r2SCAN+rVV10 run on a-SiO2 with an OH site density of 4.1 sites/nm², reaction O-[C10H23Si]* + HfCl4 → O-HfCl3* + [C10H23Si]Cl at a full inhibitor layer of (dimethylamino)dimethyl(octyl)silane (bound by SiMe2(nOct)(NMe2) + H* → SiC10H23* + C2H7N; 2.8 per nm²), 1.45 nm² cell (remark: an unconfirmed saddle; one patch of a glass that a learned potential made; the slab has a lower form) finished: reacting Si-Cl distance at the transition state = 2.36 Å, reacting Hf-O distance at the transition state = 2.17 Å, reacting Si-O distance at the transition state = 2.22 Å, reacting Hf-Cl distance at the transition state = 2.46 Å